## ordered Zr0.25Ti0.75N in Cmmm
GGA-PBEsol results
volumetric mass density: 6.06 g cm⁻³
energy relative to competing phases: 49 meV/atom
electronic DOS g(EF): 0.41 per eV per atom

## B2 IrAl in Pm-3m
r²SCAN results
volumetric mass density: 13.58 g cm⁻³
energy relative to competing phases: -130 meV/atom
cohesive energy of the solid: 6.39 eV per atom
electronic DOS g(EF): 0.18 per eV per atom
measured: density 13.709 g/cm³ (X-ray)

## Zr3TiO in Pm-3m
r²SCAN results
volumetric mass density: 6.25 g cm⁻³
energy relative to competing phases: 77 meV/atom
cohesive energy of the solid: 6.08 eV per atom
electronic DOS g(EF): 0.80 per eV per atom

## KNiH3 in P63/mmc
r²SCAN results
volumetric mass density: 2.68 g cm⁻³
energy relative to competing phases: -17 meV/atom
cohesive energy of the solid: 2.77 eV per atom

## Ga2Hf5N3 in R-3m
r²SCAN results
volumetric mass density: 12.22 g cm⁻³
energy relative to competing phases: 49 meV/atom
cohesive energy of the solid: 6.53 eV per atom
electronic DOS g(EF): 0.30 per eV per atom

## MnSeO3 in Pnma
r²SCAN+U results
volumetric mass density: 4.87 g cm⁻³
energy relative to competing phases: 10 meV/atom

## Ce2Ru2Sn in Cmmm
r²SCAN results
volumetric mass density: 9.07 g cm⁻³
energy relative to competing phases: 64 meV/atom
cohesive energy of the solid: 5.32 eV per atom
electronic DOS g(EF): 0.70 per eV per atom

## Sb2TeSe2 in C2/m
r²SCAN+rVV10 results
volumetric mass density: 5.91 g cm⁻³
energy relative to competing phases: 14 meV/atom
cohesive energy of the solid: 2.93 eV per atom

## Li9Mn10O20 in P-1
r²SCAN+U results
volumetric mass density: 4.19 g cm⁻³
energy relative to competing phases: 33 meV/atom

## LiInO2 in P4/nmm
r²SCAN results
volumetric mass density: 5.61 g cm⁻³
cohesive energy of the solid: 4.24 eV per atom

## BiSb3Se6 in Pmc2_1
r²SCAN+rVV10 results
volumetric mass density: 6.20 g cm⁻³
energy relative to competing phases: 6 meV/atom
cohesive energy of the solid: 3.03 eV per atom

## SrZn2O3 in Cmc2_1
r²SCAN results
volumetric mass density: 5.21 g cm⁻³
energy relative to competing phases: 23 meV/atom
cohesive energy of the solid: 4.28 eV per atom

## Ca(SH)2 in P-3m1
r²SCAN results
volumetric mass density: 1.79 g cm⁻³
energy relative to competing phases: 43 meV/atom
cohesive energy of the solid: 3.58 eV per atom

## LiSiBO4 in I-4
r²SCAN results
volumetric mass density: 2.77 g cm⁻³
energy relative to competing phases: -8 meV/atom
cohesive energy of the solid: 6.17 eV per atom

## LiH2PO4 in Pna2_1
r²SCAN results
volumetric mass density: 2.12 g cm⁻³
energy relative to competing phases: -17 meV/atom
cohesive energy of the solid: 4.58 eV per atom
measured: density 2.03 g/cm³

## Mg2Ir12Si7 in P-6
r²SCAN results
volumetric mass density: 13.85 g cm⁻³
energy relative to competing phases: 24 meV/atom
cohesive energy of the solid: 6.43 eV per atom
electronic DOS g(EF): 0.25 per eV per atom

## MnFe4Si3 in Amm2
r²SCAN results
volumetric mass density: 6.49 g cm⁻³
energy relative to competing phases: 15 meV/atom
cohesive energy of the solid: 4.76 eV per atom
electronic DOS g(EF): 0.60 per eV per atom

## Rb2K5O2Br3 in I4/mmm
r²SCAN results
volumetric mass density: 2.85 g cm⁻³
energy relative to competing phases: 0 meV/atom
cohesive energy of the solid: 2.87 eV per atom

## Cu2Ga2Te3Se in C2
r²SCAN+rVV10 results
volumetric mass density: 5.92 g cm⁻³
energy relative to competing phases: 12 meV/atom
cohesive energy of the solid: 3.42 eV per atom

## Ta4BeB3 in Pmm2
r²SCAN results
volumetric mass density: 13.71 g cm⁻³
energy relative to competing phases: -11 meV/atom
cohesive energy of the solid: 7.55 eV per atom
electronic DOS g(EF): 0.21 per eV per atom

## LaGdO2 in R-3m
r²SCAN+rVV10 results
volumetric mass density: 8.66 g cm⁻³
energy relative to competing phases: 1 meV/atom
cohesive energy of the solid: 6.69 eV per atom
electronic DOS g(EF): 0.29 per eV per atom

## CuAlTe2 in I-42d
r²SCAN results
volumetric mass density: 5.24 g cm⁻³
energy relative to competing phases: -35 meV/atom
cohesive energy of the solid: 3.43 eV per atom
measured: density 5.47 g/cm³ (chalcopyrite, 298 K)

## VMo3 in Fm-3m
r²SCAN results
volumetric mass density: 9.38 g cm⁻³
energy relative to competing phases: 3 meV/atom
cohesive energy of the solid: 5.49 eV per atom
electronic DOS g(EF): 0.50 per eV per atom

## Bi2Ga4O9 in Pbam
r²SCAN results
volumetric mass density: 7.14 g cm⁻³
energy relative to competing phases: -21 meV/atom
cohesive energy of the solid: 4.61 eV per atom